Simulation summary

the study of a defect (r2SCAN, along one configuration coordinate) gives nickel replacing copper (Ni_Cu) in Cs3AgCu2Te2S [Cmcm] a FWHM of the defect emission band at room temperature of 0.32 eV and a Huang-Rhys factor of the defect of 36.3.
r²SCAN gives Ru10Ir17 [F-43m] an average volume per atom of 14 Å³/atom.
G0W0@r2SCAN (with r2SCAN's spin-orbit coupling added) gives Li11Mg2Ga5Al6O24 [C2/m] a computed smallest direct gap from G0W0 with spin-orbit coupling of 8.11 eV and a computed offset of the smallest direct gap above the band gap in G0W0 with SOC of 0.00 eV.
RPBE gives the (110) surface of Ir2Be2Zn [I4/mmm] a carbon adsorption energy calculated with the RPBE functional of 1.83 eV.
r2SCAN+rVV10 gives Rh3Pb3Bi4 [I4/mcm] a shear modulus G of 25 GPa and an E of 69 GPa.
band alignment in G0W0 (on r2SCAN's bands) gives the (010) surface of CaCdGe2N4 [Pc] (against: water) a G0W0 ionization potential of 5.41 eV, a G0W0 electron affinity of 2.56 eV, a height of the G0W0 conduction band minimum above the proton reduction level at pH 7 of 1.46 eV, a depth of the G₀W₀ valence band maximum below the water oxidation level at pH 7 of 0.15 eV and a lower of the G0W0 driving forces for HER and OER on the most stable facet at pH 7 of 0.15 eV.
r2SCAN+rVV10 predicts that SrHfZn3 [R-3m] has an average volume per atom of 23 Å³/atom.
r²SCAN gives Rh [Cm] a ΔHf of 0.1 eV/atom.
r²SCAN gives Ti2IrPd2 [I4/mmm] a ΔHf of -0.8 eV/atom.
r²SCAN gives BaSrScO3Cl [P-421m] a volumetric mass density of 4.65 g cm⁻³, a ΔE vs. competing phases of 11 meV atom⁻¹ and an energy of cohesion of 5.82 eV/atom.
r²SCAN gives the (121) surface of BaMn4O8 [I4/m] a γ_surf of 0.7 J/m2.
r2SCAN+rVV10 gives SnS [P63mc] a magnetization M of 0.0 Bohr magnetons per atom.
r²SCAN predicts that Zr4Tl2C3 [R-3m] has an average volume per atom of 17 Å³/atom.
r²SCAN predicts that RbNb2O4 [Amm2] has a bulk elastic modulus of 154 GPa.
r²SCAN predicts that Hf2Nb4Ge6Sb5Te [P4mm] has a degree of flatness of the equilibrium particle shape of 3.89, a surface area fraction of the dominant form on the equilibrium crystal shape of 65 %, a ⟨γ⟩_Wulff of 0.65 J/m2, a formation energy at a particle size of 5 nm of -0.304 eV/atom and a sphericity of the Wulff shape of 0.69.
r2SCAN+rVV10 gives K2AgAl13Te20 [P1] an average volume per atom of 33 Å³/atom.
r2SCAN+rVV10 gives CsAgHfSe2S [Pnma] a ΔHf of -1.3 eV/atom.
r²SCAN predicts that Ca3Pd12Ag [Pmmm] has a ΔHf of -0.4 eV/atom.
HSE06 predicts that Ba2Sr4C9 [C2/m] has a computed energy gap of 1.0 eV.
r²SCAN predicts that the (001) surface of ThSbSe [P4/nmm] has a r2SCAN molecular adsorption energy of H2 of -0.08 eV.
r²SCAN gives Rb2HfO3 [Cmcm] a computed energy gap of 4.2 eV.
r2SCAN+D4 gives Ta5SeS [P4/nmm] a computed energy gap of 0.0 eV.
r²SCAN gives Sc3Zr2B8Bi2 [P-6m2] an average volume per atom of 14 Å³/atom.
r²SCAN predicts that TlIn11Hf2(BO3)14 [R-3] has a volumetric mass density of 5.73 g cm⁻³, a ΔE vs. competing phases of 14 meV atom⁻¹ and an energy of cohesion of 5.94 eV/atom.